DFT-PBEsol run on GaGeSb (space group #164) finished: volume = 26.8 Å³/atom